First-principles data

Calculations on glassy silicon germanium magnesium oxide (Si₀.₅₆Ge₀.₂₄Mg₀.₂O₁.₈) with r2SCAN+rVV10 (remark: a learned potential made the glass) yield a minimum thermal conductivity κ_min at 300 K from the Cahill model of 0.99 W/m-K, a high-temperature minimum thermal conductivity (Cahill model) of 1.1 W/m-K, a longitudinal wave velocity of 5.35 km/s and a transverse speed of sound of 3.12 km/s.
With r2SCAN+rVV10, we obtain for glassy (Hf₀.₅Zr₀.₃₁Si₀.₁₉)O₂ (remark: a learned potential made the glass) a minimum thermal conductivity κ_min at 300 K from the Cahill model of 0.99 W/m-K, a high-temperature minimum thermal conductivity (Cahill model) of 1.1 W/m-K, a longitudinal wave velocity of 5.22 km/s and a transverse speed of sound of 2.78 km/s.
With r2SCAN+rVV10, we obtain for glassy Ge-Te-Se-Sb (28 at.% Te, 25 at.% Se and 19 at.% Sb, balance Ge) (remark: a learned potential made the glass; its conductivities tend to be high) a minimum thermal conductivity κ_min at 300 K from the Cahill model of 0.29 W/m-K, a high-temperature minimum thermal conductivity (Cahill model) of 0.29 W/m-K, a longitudinal wave velocity of 2.46 km/s and a transverse speed of sound of 1.35 km/s.
With r2SCAN+rVV10, we obtain for glassy titanium lanthanum silicon oxide (Ti₀.₅La₀.₂₆Si₀.₂₄O₁.₈₇) (remark: a learned potential made the glass) a minimum thermal conductivity κ_min at 300 K from the Cahill model of 1.0 W/m-K, a high-temperature minimum thermal conductivity (Cahill model) of 1.1 W/m-K, a longitudinal wave velocity of 5.50 km/s and a transverse speed of sound of 2.92 km/s.
With r2SCAN+rVV10, we obtain for glassy niobium lanthanum oxide (Nb₀.₆₇La₀.₃₃O₂.₁₇) (remark: a learned potential made the glass) a minimum thermal conductivity κ_min at 300 K from the Cahill model of 0.80 W/m-K, a high-temperature minimum thermal conductivity (Cahill model) of 0.87 W/m-K, a longitudinal wave velocity of 4.58 km/s and a transverse speed of sound of 2.32 km/s.
Calculations on glassy Si₃₂.₅B₉.₂O₁₇.₅N₄₀.₈ with r2SCAN+rVV10 (remark: a learned potential made the glass) yield a minimum thermal conductivity κ_min at 300 K from the Cahill model of 1.5 W/m-K, a high-temperature minimum thermal conductivity (Cahill model) of 2.2 W/m-K, a longitudinal wave velocity of 9.19 km/s and a transverse speed of sound of 5.22 km/s.
Calculations on glassy Si-Se-As (33 at.% Se and 29 at.% As, balance Si) with r2SCAN+rVV10 (remark: a learned potential made the glass; its conductivities tend to be high) yield a minimum thermal conductivity κ_min at 300 K from the Cahill model of 0.40 W/m-K, a high-temperature minimum thermal conductivity (Cahill model) of 0.41 W/m-K, a longitudinal wave velocity of 3.11 km/s and a transverse speed of sound of 1.80 km/s.
Calculations on glassy silicon aluminum oxide (Si₀.₆₃Al₀.₃₇O₁.₈₁₅) with r2SCAN+rVV10 (remark: a learned potential made the glass) yield a minimum thermal conductivity κ_min at 300 K from the Cahill model of 1.1 W/m-K, a high-temperature minimum thermal conductivity (Cahill model) of 1.3 W/m-K, a longitudinal wave velocity of 6.30 km/s and a transverse speed of sound of 3.71 km/s.